Computed values

With DFT (r2SCAN), we obtain for the scandium platinum aluminum silicide ScPtAlSi (Cmc2₁) an absorption cross section per particle volume (C_abs/V) for a small sphere immersed in water, 400 to 700 nm of 13 μm²/μm³ and an absorption cross section per particle volume (C_abs/V) for a small sphere immersed in water, 700 to 1350 nm of 4.2 μm²/μm³. Calculations on the silver uranium chloride AgUCl₆ (C2/m) with r²SCAN+rVV10 yield an electron band mass of 42.00 mₑ. With DFT (r2SCAN), we obtain for CaYCuTe2S (Cmcm) an electric field gradient (EFG) Vzz at sulfur nuclei of 5.56 ×10²¹ V/m², an EFG asymmetry parameter η at the S site of 0.55, a S quadrupolar coupling magnitude of 9.34 MHz and a highest nuclear quadrupole resonance frequency of sulfur of 4.90 MHz. Calculations on Au₄Al intermetallic (I4/m) with DFT (r2SCAN) yield an absorption cross section per particle volume (C_abs/V) for a small sphere immersed in water, 400 to 700 nm of 25 μm²/μm³ and an absorption cross section per particle volume (C_abs/V) for a small sphere immersed in water, 700 to 1350 nm of 2.3 μm²/μm³. Calculations on NaCo(CO₃)(SO₄) (P1) with r²SCAN+U shifted to the HSE06 gap yield a refractive index in the long-wavelength limit of 1.74, an optical dielectric constant of 3.02, a real part of the complex refractive index at 589 nm of 1.90, a Δn (long-wavelength limit) of 0.384, a 589 nm birefringence of 0.652 and a direct absorption edge (α = 1 μm⁻¹) of 2.40 eV. With DFT (r2SCAN), we obtain for the silver zinc zirconium fluoride Ag₂ZnZr₂F₁₄ (C2/m) an electric field gradient (EFG) Vzz at zirconium nuclei of 2.22 ×10²¹ V/m², an EFG asymmetry parameter η at the Zr site of 0.94, a Zr quadrupolar coupling magnitude of 9.43 MHz and a highest nuclear quadrupole resonance frequency of zirconium of 2.52 MHz. Calculations on MgFe2PaO6 (R3) with r²SCAN+U yield a magnetic moment per atom of 0.10 μB/atom. Calculations on Y6RhO12 (R-3) with DFT (r2SCAN) yield an average QTAIM atomic volume of Y of 12.4 Å3, an average QTAIM atomic volume of Rh of 10.0 Å3 and an average QTAIM atomic volume of O of 14.2 Å3. Calculations on Cr₅Se₆S₂ (P3̄m1) with r²SCAN + spin-orbit coupling yield a magnetic anisotropy constant K of 0.73 MJ/m³, an E_MAE of 0.23 meV per magnetic atom, an anisotropy field of 5.0 T, a dimensionless magnetic hardness (κ) of 2.59, an upper limit of the energy product of 27 kJ/m³ and a spin magnetization μ₀M of 0.37 T. Calculations on BaMgZn₃ intermetallic (P4₂/mmc) with DFT (r2SCAN) yield a volume of 23.8 Å3/atom. Calculations on C12H16Cl2O3S (P-1) with r²SCAN+rVV10 yield a mean atoms-in-molecules (AIM) charge on C of 0.03 e, a mean atoms-in-molecules (AIM) charge on H of 0.06 e, a mean atoms-in-molecules (AIM) charge on O of -1.32 e, a mean atoms-in-molecules (AIM) charge on S of 3.25 e and a mean atoms-in-molecules (AIM) charge on Cl of -0.30 e. With r²SCAN+U+rVV10, we obtain for the potassium titanium chloride KTi₂Cl₆ (C2/m) a hole eff. mass (b direction) of 3.2 mₑ and a m* of holes at 3° from the a-axis of 7.0 mₑ.